Calculated properties

compound & symmetry & method & second-order elastic constant C11 [GPa] & second-order elastic constant C12 [GPa] & second-order elastic constant C13 [GPa] & second-order elastic constant C33 [GPa] & second-order elastic constant C44 [GPa] & second-order elastic constant C14 [GPa] \\
\hline
Cr3N2 & R-3c, rhombohedral & DFT (r2SCAN) & 318 & 85.8 & 120 & 363 & 121 & -5.2 \\